Simulation summary

At the PBE+U level, orthorhombic CsRbCoF<sub>4</sub> (Pnma) shows a magnetization M of 0.43 μ_B/atom. According to RPBE, trigonal InTiAs<sub>2</sub> (P3m1) has a magnetization M of 0.24 μ_B/atom.